DFT results

compound  space group  method  atomic volume [Å3/atom]
Sn2Sb2Te5  P-3m1  r2SCAN+rVV10  32